Computed values

Crystal & Symmetry & Theory & Remark & Mixing energy relative to SnSi₂O₆ and SnHf₂O₆ in the C222 structure [meV per atom] \\
\hline
SnHfSiO₆ & P2, No. 3 & RPBE & doubtful: the cell and its end members may not have kept one structure & -5.583 \\